Simulation summary

[revTPSS] Zn2MgO3 (R3), at p = 5 GPa: electron band mass = 0.22 mₑ
[DFT (PBE)] ordered In0.5Al1.5O3 (R3), +2.4% (0001) biaxial strain: electron band mass = 0.33 mₑ
[DFT (PBEsol)] ordered Zr0.8Hf0.2O2 (Immm), at p = 6 GPa: electron band mass = 0.76 mₑ
[PBE+D3(BJ)] ordered Mg0.5Zn0.5I2 (P2/m): electron band mass = 0.55 mₑ